Calculated properties

At the r²SCAN level, As_N in β-Si3N4 (charge +2, on the N site with 3 Si at 1.73 Å) shows a Bader charge of N (one atom 2.0 Å from the defect's centre) of -2.03 e, a Bader charge of Si (mean over 3 atoms 2.2 Å from the defect's centre) of 2.96 e, a Bader charge of N (mean over 3 atoms 2.9 Å from the defect's centre) of -2.31 e, a Bader charge of N (mean over 3 atoms 3.0 Å from the defect's centre) of -2.31 e, a Bader charge of Si (mean over 3 atoms 3.1 Å from the defect's centre) of 3.06 e and a Bader charge of N (one atom 3.1 Å from the defect's centre) of -2.28 e. According to r2SCAN on r2SCAN+rVV10 geometries, an N atom (in CH3N; bonded to C, and to 3 Ru of the surface) of the adsorbed product of the step NMe2* → NMe* + CH3* (earlier: NMe2 is adsorbed alone) on bare Ru(0001) (coverage 0.99 per nm²) (remark: the product may have lower forms) has a Bader charge of N (ground state) of -1.02 e, a Bader charge of N (with the core hole, counting its charge) of -1.07 e and an adsorbate's gain of Bader electrons with the core hole (which overstates the charge transfer) of 0.92. According to r2SCAN on r2SCAN+rVV10 geometries, an N atom (bonded to 2 H and C, and to Si of the surface) of intact adsorbed aniline on dried amorphous SiO2, with strained, exposed Si and 1.4 free OH per nm² (coverage 0.69 per nm²) (remark: one small patch, and a learned potential made the glass; the surface is metastable, as it has a lower form) has a Bader charge of N (ground state) of -1.37 e, a Bader charge of N (with the core hole, counting its charge) of -1.33 e and an adsorbate's gain of Bader electrons with the core hole (which overstates the charge transfer) of 0.15. According to r2SCAN on r2SCAN+rVV10 geometries, a surface N atom (bonded to 2 H, and to Si of the adsorbate; donating an H bond to N; 2.8 Å above the adsorbate-free surface's top heavy atom) beside reacted Si2Cl6 (split into Cl5H2NSi2 (with NH2 from the slab, with no bond to the surface) and Cl (on Al)) on AlN(0001) with 75% NH2 and 25% NH3 on the top-layer Al sites (coverage 1.00 per nm²) (remark: the slab has an unscreened polarization field; other products may be lower) has a Bader charge of N (ground state) of -1.72 e and a Bader charge of N (with the core hole, counting its charge) of -1.46 e. According to r2SCAN on r2SCAN+rVV10 geometries, a surface N atom (bonded to 4 Ga; 2.6 Å below the surface's top heavy atom; one of 12 alike) of GaN(0001) with 75% NH2 and 25% NH3 on the top-layer Ga sites (remark: the slab has an unscreened polarization field) has a Bader charge of N (ground state) of -1.61 e, a Bader charge of N (with the core hole, counting its charge) of -1.34 e and a range of the initial-state N 1s shifts over the like atoms (highest less lowest) of 0.14 eV.